* GeS₂ (space group I-42d), -1.2% (110) biaxial strain: DFT-HSE06 (remark: without LO-TO splitting) highest Γ-point phonon frequency 416 cm-1
* cesium rubidium lithium phosphide Cs₃RbLi₂P₂ (space group Pm): DFT-PBEsol bulk modulus B0 16 GPa